DFT results

InSiS3 (space group P-31m, no. 162), +3% uniaxial strain along [1-100] | DFT-LDA | calculated band gap: 1.06 eV
Ge2S3H2 (space group R-3, no. 148), at 3 GPa | HSE06+D3 | volume: 18.1 Å³ per atom
Mg5CuIn (space group P4/mmm) | DFT (PBEsol) | bulk modulus: 48 GPa
blue gold (AuIn2), +1.5% biaxial strain in the (110) plane | HISS+SOC | density of states within about 0.2 eV of the Fermi level: 0.283 states/eV per atom | mean Fermi velocity: 13.20 10⁵ m/s | energy relative to the unstrained cell: 2.315 meV/atom | mean in-plane stress, positive in tension: 1.113 GPa
Zr2CdAl (space group P4/mmm, no. 123) | DFT-LDA | volume: 18.9 Å³ per atom
Cd2HgZnTe4 (space group Pm, no. 6) | Stillinger-Weber (force field) | bulk modulus: 45 GPa
W3NbSi8 (space group Cmmm, no. 65) | DFT (PBEsol) | calculated band gap: 0.00 eV
Al5InSb2As4 (space group P3m1) | DFT (PBEsol) | mean electron mass: 0.07 electron masses
MgCd3Te4 (space group I-42m) | HSE06 hybrid DFT | mean electron mass: 0.13 electron masses
Ge3SSe2Te3 (space group P3m1) | N12 | density of states within about 0.2 eV of the Fermi level: 0.617 states/eV per atom
Cs2LaYO4 (space group P2/m, no. 10) | DFT-LDA | calculated smallest direct gap: 2.214 eV
ordered GaSe0.5S0.5 (space group P21/m, no. 11) | rev-vdW-DF2 | bulk modulus: 31 GPa
Sc2In2AlN5 (space group R-3m, no. 166), R-3m order with 25% unlike pairs | DFT (PBEsol) | energy of formation: -0.97 eV per atom
AuAg2SnBi (space group P3m1, no. 156) | WC | density of states within about 0.2 eV of the Fermi level: 0.460 states/eV per atom
Pd2AuTe6 (space group P-31m), +2.4% biaxial strain in the (0001) plane | HSE06 hybrid DFT | density of states within about 0.2 eV of the Fermi level: 0.461 states/eV per atom
MoNb5Co4Ni2 (space group Imm2, no. 44) | TM (remark: doubtful: it includes the strain energy of another functional's geometry) | energy of formation: -0.04 eV per atom
Mg3Si2GeP6 (space group C2, no. 5) | DFT (PBEsol) (remark: doubtful) | hole mass (harmonic mean over directions): 0.752 m_e
ordered CdS0.25Se0.75 (space group Pmm2, no. 25) | r2SCAN+rVV10 | calculated smallest direct gap: 1.092 eV
Ga5AlSb3As3 (space group P3m1, no. 156) | N12-SX | calculated smallest direct gap: 0.309 eV
Pt | r2SCAN meta-GGA | bulk modulus: 265 GPa [experiment: bulk modulus = 278.3 GPa (fcc)]
ludlockite PbFe4As10O22, +1% biaxial strain in the (001) plane | HSE06 hybrid DFT (remark: not the ground state) | net moment: 0.54 μB per atom
Sr2SI2 (space group P-3m1) | PET-OMat-S+D3(BJ) (machine-learned potential) | volume: 36.2 Å³ per atom
C28H24N2O4S4 (space group P-1, no. 2), at 0.5 GPa | rVV10 (remark: doubtful: the cell isn't fully relaxed) | lowest optical phonon at the zone centre (negative if imaginary): 49.19 cm⁻¹
BaVO3 (space group P21/m, no. 11), on the lattice of SrVO3 | r2SCAN meta-GGA | largest spin moment on one atom: 0.789 μB
BaTlO3 (space group Pm-3m, no. 221) | rMGGAC | density of states within about 0.2 eV of the Fermi level: 0.343 states/eV per atom
Hf5ZrSn2Ge (space group Amm2), +2.4% uniaxial strain along [010] | OFR2 | density of states within about 0.2 eV of the Fermi level: 0.352 states/eV per atom
Rb2HgF6 (space group Fm-3m, no. 225), on the lattice of Cs2HgF6 | DFT (PBEsol) | reflectance at 589 nm: 3.416 % | refractive index at 589 nm: 1.416 | extinction coefficient at 589 nm: 0.164 | refractive index at 193 nm: 1.584 | extinction coefficient at 193 nm: 0.201
CrPd4Au3 (space group I4/mmm, no. 139) | DFT-LDA | net moment: 0.41 μB per atom
BaZrPbO5 (space group C2/c, no. 15) | DFT (PBEsol) | onset of strong absorption (10 per μm): 2.175 eV | reflectance at 589 nm: 23.25 % | refractive index at 589 nm: 2.804 | extinction coefficient at 589 nm: 0.377 | refractive index at 193 nm: 1.806 | extinction coefficient at 193 nm: 0.916
YCr2AlO6 (space group R3, no. 146), R3 order with 50% unlike pairs | HSE06 hybrid DFT (remark: not the ground state) | calculated band gap: 4.45 eV
Fe2Pd3Ni (space group C2/m, no. 12) | EAM (force field) | lowest optical phonon at the zone centre (negative if imaginary): 95.21 cm⁻¹
La2CoO4 (space group Cmce, no. 64), spins alternating (001) planes | HSE06 hybrid DFT | net moment: 0.00 μB per atom